First-principles data

Within DFT (r2SCAN), Pb(Si) in β-Si3N4 in P6_3/m (charge 0) (remark: such values missed their lab check) is found to have a mean initial-state N 1s binding energy shift of 3 atoms at 2.0 Å from the defect centre, relative to the pristine crystal of -0.03 eV, a N 1s initial-state CLS (binding-energy scale, perfect-crystal reference) of one atom at a distance of 2.1 Å from the defect centre of -0.24 eV, a N 1s initial-state CLS (binding-energy scale, perfect-crystal reference) of one atom at a distance of 2.9 Å from the defect centre of 0.40 eV, a mean initial-state Si 2p binding energy shift of 2 atoms at 3.0 Å from the defect centre, relative to the pristine crystal of -0.14 eV, a mean initial-state Si 2p binding energy shift of 3 atoms at 3.1 Å from the defect centre, relative to the pristine crystal of -0.06 eV and a mean initial-state Si 2p binding energy shift of 3 atoms at 3.2 Å from the defect centre, relative to the pristine crystal of -0.19 eV.
Within DFT (r2SCAN), the N(O)–V(O) pair in Si2N2O in Cmc2_1 (charge +1) (remark: such values missed their lab check) is found to have a mean initial-state N 1s binding energy shift of 2 atoms at 3.8 Å from the defect centre, relative to the pristine crystal of 1.46 eV.
The Al(Ga)–H(i) pair in GaN (charge -1) was studied in DFT (r2SCAN) (remark: such values missed their lab check), where its average initial-state N 1s core-level shift (CLS, binding-energy scale) from pristine bulk for 2 atoms in the shell 1.9 Å from the defect center, lower in value of the shell's 2 environments equals -0.97 eV, its initial-state N 1s core-level shift (CLS, binding-energy scale) from pristine bulk for one atom in the shell 1.9 Å from the defect center, higher in value of the shell's 2 site classes equals -0.72 eV, its average initial-state N 1s core-level shift (CLS, binding-energy scale) from pristine bulk for 2 atoms in the shell 2.9 Å from the defect center, lower in value of the shell's 2 environments equals -0.55 eV, its initial-state N 1s core-level shift (CLS, binding-energy scale) from pristine bulk for one atom in the shell 2.9 Å from the defect center, higher in value of the shell's 2 site classes equals -0.52 eV and its N 1s initial-state CLS (binding-energy scale, perfect-crystal reference) of one atom at a distance of 3.0 Å from the defect centre equals -0.74 eV.
Within DFT (r2SCAN), the S(N)–N(i) pair in AlN (charge 0) (remark: such values missed their lab check) is found to have a N 1s initial-state CLS (binding-energy scale, perfect-crystal reference) of one atom at a distance of 1.7 Å from the defect centre of -0.13 eV, a N 1s initial-state CLS (binding-energy scale, perfect-crystal reference) of one atom at a distance of 2.6 Å from the defect centre of 0.05 eV, a mean initial-state N 1s binding energy shift of 2 atoms at 2.9 Å from the defect centre, relative to the pristine crystal of -0.08 eV, a mean initial-state N 1s binding energy shift of 2 atoms at 3.0 Å from the defect centre, relative to the pristine crystal of -0.12 eV, a mean initial-state N 1s binding energy shift of 2 atoms at 3.2 Å from the defect centre, relative to the pristine crystal of 0.17 eV and a N 1s initial-state CLS (binding-energy scale, perfect-crystal reference) of one atom at a distance of 3.3 Å from the defect centre of 0.09 eV.